* hydroxylated monoclinic HfO2(-111), with 2.3 terminal OH and 2.3 bridging OH per nm², then modified (OH replaced by Cl: 3.1 per nm²), recoil ejection of Cl from the surface, Cl atom 0.28 Å below the topmost atom, with 2 Cl-Hf bonds to the surface, recoil along the outward surface normal, 1.31 nm² cell, 0 K: r²SCAN mean length of its Cl-Hf bonds to the surface (before the kick) 2.59 Å, pre-kick Bader charge of the kicked Cl -0.68 e, avg. Bader charge (bonded Hf neighbors, pre-kick) 2.60 e